1. hexagonal Al₃Pd₂ [P6₃/mmc], under an applied pressure of 6 GPa: MS-B86bl density of states within about 0.2 eV of the Fermi level 0.380 states/eV per atom
2. CdGaAlSe3Te [P1]: PBEsol static permittivity 11
3. cubic GaMnMo₄Se₈ [F-43m], (111) in-plane biaxial strain of -3%, no out-of-plane cell relaxation: PBEsol net moment 0.3 μB per atom
4. tetragonal Ag₅Ti₂ [I4/mmm]: AM05 reflectance at 589 nm 72.12 %, refractive index at 589 nm 2.151, extinction coefficient at 589 nm 4.575, refractive index at 193 nm 0.950, extinction coefficient at 193 nm 1.717
5. rhombohedral CrMg₃O₆ [R3]: MS2 energy of formation -2.3 eV per atom
6. trigonal ordered Cd₀.₆₂₅Hg₀.₃₇₅S [P3m1], -1.6% (11-20) biaxial strain: r²SCAN lattice constant a 4.152 Å, lattice constant c 26.76 Å, density 5.803 g/cm³, mean distance to the nearest neighbour 2.542 Å, shortest distance from Hg to its first shell of neighbours 2.553 Å, longest distance from Hg to its first shell of neighbours 2.568 Å
7. monoclinic PtHf₂Se₃Te₃ [Cm], -0.8% [100] uniaxial strain: HSE06+D3 volume 26 Å³ per atom
8. tetragonal IrFeSc₄ [P4/mmm]: BEEF-vdW energy of formation -0.4 eV per atom